Computed values

When a lone Mn adatom on the H-terminated diamond(111) surface, one H per top-layer C atom is calculated with transition-state theory on HSE06//r2SCAN+rVV10 (remark: the same calculation in r2SCAN+rVV10 missed its lab check on barriers; the prefactor is assumed, and may be tenfold off; only a scale, as the barrier is under 3 kT), the single-path hopping rate in the most favourable direction at 25 °C is 3.7e+12 s⁻¹, the single-path hopping rate in the most favourable direction at 100 °C is 5.2e+12 s⁻¹, the single-path hopping rate in the most favourable direction at 250 °C is 8.2e+12 s⁻¹ and the single-path hopping rate in the most favourable direction at 400 °C is 1.1e+13 s⁻¹.
We ran transition-state theory on RPBE with r2SCAN+rVV10's prefactor on a single Pb adatom on Ir(111) (remark: the same calculation in r2SCAN+rVV10 missed its lab check on barriers; only a scale, as the barrier is under 3 kT) and found that its single-path hopping rate in the most favourable direction at 25 °C is 5.3e+10 s⁻¹, its single-path hopping rate in the most favourable direction at 100 °C is 9.3e+10 s⁻¹, its single-path hopping rate in the most favourable direction at 250 °C is 1.8e+11 s⁻¹ and its single-path hopping rate in the most favourable direction at 400 °C is 2.5e+11 s⁻¹.
When a single Ni adatom on TiN(111) with 1 ML of O occupying the sites of the next N layer is calculated with transition-state theory on rev-vdW-DF2 with r2SCAN+rVV10's prefactor (remark: the same calculation in r2SCAN+rVV10 missed its lab check on barriers; an idealized termination), the single-path hopping rate in the most favourable direction at 25 °C is 82000 s⁻¹, the single-path hopping rate in the most favourable direction at 100 °C is 3e+06 s⁻¹, the single-path hopping rate in the most favourable direction at 250 °C is 1.9e+08 s⁻¹ and the single-path hopping rate in the most favourable direction at 400 °C is 1.8e+09 s⁻¹.
We ran transition-state theory on rev-vdW-DF2 on a single Ge adatom on clean tetragonal W2N(001) (β-Mo2N structure) (remark: the same calculation in r2SCAN+rVV10 missed its lab check on barriers; the surface is metastable, as it has a lower form) and found that its single-path hopping rate in the most favourable direction at 25 °C is 1.1e-11 s⁻¹, its single-path hopping rate in the most favourable direction at 100 °C is 5.9e-07 s⁻¹, its single-path hopping rate in the most favourable direction at 250 °C is 0.15 s⁻¹ and its single-path hopping rate in the most favourable direction at 400 °C is 150 s⁻¹.
When one adsorbed Ga atom on the bare (110) surface of RuAl is calculated with transition-state theory on rev-vdW-DF2 (remark: the same calculation in r2SCAN+rVV10 missed its lab check on barriers), the single-path hopping rate in the most favourable direction at 25 °C is 18000 s⁻¹, the single-path hopping rate in the most favourable direction at 100 °C is 950000 s⁻¹, the single-path hopping rate in the most favourable direction at 250 °C is 9e+07 s⁻¹ and the single-path hopping rate in the most favourable direction at 400 °C is 1.1e+09 s⁻¹.
We ran transition-state theory on PBEsol with r2SCAN+rVV10's prefactor on Ir/Au(111) (single adatom, 3% biaxial compression) (remark: not checked against measurements; functionals disagree on its spin) and found that its single-path hopping rate in the most favourable direction at 25 °C is 2.4e+10 s⁻¹ and its single-path hopping rate in the most favourable direction at 100 °C is 6.4e+10 s⁻¹.
When a single Bi atom adsorbed on Pt(111) is calculated with transition-state theory on r2SCAN+rVV10 (remark: this method missed its lab check on barriers; the program warned about an electronic state), the single-path hopping rate in the most favourable direction at 25 °C is 1.8e+08 s⁻¹, the single-path hopping rate in the most favourable direction at 100 °C is 1.1e+09 s⁻¹, the single-path hopping rate in the most favourable direction at 250 °C is 9.3e+09 s⁻¹ and the single-path hopping rate in the most favourable direction at 400 °C is 3e+10 s⁻¹.
When one Pd adatom on adsorbate-free anatase TiO2(101) is calculated with transition-state theory on rev-vdW-DF2 with r2SCAN+rVV10's prefactor (remark: the same calculation in r2SCAN+rVV10 missed its lab check on barriers), the single-path hopping rate in the most favourable direction at 25 °C is 3.1e+06 s⁻¹, the single-path hopping rate in the most favourable direction at 100 °C is 6e+07 s⁻¹, the single-path hopping rate in the most favourable direction at 250 °C is 1.8e+09 s⁻¹ and the single-path hopping rate in the most favourable direction at 400 °C is 1.2e+10 s⁻¹.
We ran transition-state theory on RPBE with r2SCAN+rVV10's prefactor on a single adatom of Co on Mo(110) with one quarter of its top-layer sites taken by Ir (remark: not checked against measurements; the added element's arrangement is assumed) and found that its single-path hopping rate in the most favourable direction at 25 °C is 700 s⁻¹, its single-path hopping rate in the most favourable direction at 100 °C is 68000 s⁻¹, its single-path hopping rate in the most favourable direction at 250 °C is 1.2e+07 s⁻¹ and its single-path hopping rate in the most favourable direction at 400 °C is 2.2e+08 s⁻¹.
We ran transition-state theory on r2SCAN+rVV10 on Ta/Cu(111) (single adatom, 1.5% biaxial compression) (remark: not checked against measurements; only a scale, as the barrier is under 3 kT) and found that its single-path hopping rate in the most favourable direction at 25 °C is 4.8e+11 s⁻¹, its single-path hopping rate in the most favourable direction at 100 °C is 6.2e+11 s⁻¹, its single-path hopping rate in the most favourable direction at 250 °C is 8.1e+11 s⁻¹ and its single-path hopping rate in the most favourable direction at 400 °C is 9.4e+11 s⁻¹.
When a single Zr atom adsorbed on Pd(111) is calculated with transition-state theory on RPBE with PBEsol's prefactor (remark: the same calculation in r2SCAN+rVV10 missed its lab check on barriers; the slab's magnetism may be an artefact; only a scale, as the barrier is under 3 kT), the single-path hopping rate in the most favourable direction at 250 °C is 3.2e+11 s⁻¹ and the single-path hopping rate in the most favourable direction at 400 °C is 5.3e+11 s⁻¹.
We ran transition-state theory on r2SCAN+rVV10 on an isolated iron adatom on Ru(0001) at full hydrogen coverage of the fcc hollows (remark: this method missed its lab check on barriers) and found that its single-path hopping rate in the most favourable direction at 25 °C is 26000 s⁻¹, its single-path hopping rate in the most favourable direction at 100 °C is 1.1e+06 s⁻¹, its single-path hopping rate in the most favourable direction at 250 °C is 8.4e+07 s⁻¹ and its single-path hopping rate in the most favourable direction at 400 °C is 9.2e+08 s⁻¹.
When an isolated Mo atom adsorbed on 1L-WSe2 at +1.5% biaxial strain is calculated with transition-state theory on rev-vdW-DF2 with r2SCAN+rVV10's prefactor (remark: the same calculation in r2SCAN+rVV10 missed its lab check on barriers; a closer site of lower spin may have been missed), the single-path hopping rate in the most favourable direction at 25 °C is 1.1e+10 s⁻¹ and the single-path hopping rate in the most favourable direction at 100 °C is 2.9e+10 s⁻¹.
We ran transition-state theory on RPBE with r2SCAN+rVV10's prefactor on a single Pt adatom on Nb(110) (remark: the same calculation in r2SCAN+rVV10 missed its lab check on barriers) and found that its single-path hopping rate in the most favourable direction at 25 °C is 1500 s⁻¹, its single-path hopping rate in the most favourable direction at 100 °C is 91000 s⁻¹, its single-path hopping rate in the most favourable direction at 250 °C is 9.6e+06 s⁻¹ and its single-path hopping rate in the most favourable direction at 400 °C is 1.3e+08 s⁻¹.
When a single O atom adsorbed on W(100) is calculated with transition-state theory on r2SCAN+rVV10 (remark: this method missed its lab check on barriers; the slab's magnetism may be an artefact), the single-path hopping rate in the most favourable direction at 25 °C is 2.3 s⁻¹, the single-path hopping rate in the most favourable direction at 100 °C is 850 s⁻¹, the single-path hopping rate in the most favourable direction at 250 °C is 730000 s⁻¹ and the single-path hopping rate in the most favourable direction at 400 °C is 3e+07 s⁻¹.
When an individual silver adatom on the surface of monolayer 1T-HfS2 is calculated with transition-state theory on HSE06//r2SCAN+rVV10 with r2SCAN+rVV10's prefactor (remark: the same calculation in r2SCAN+rVV10 missed its lab check on barriers; the program warned about an electronic state; may depend on the cell and k-mesh; only a scale, as the barrier is under 3 kT), the single-path hopping rate in the most favourable direction at 250 °C is 7.1e+10 s⁻¹ and the single-path hopping rate in the most favourable direction at 400 °C is 1.4e+11 s⁻¹.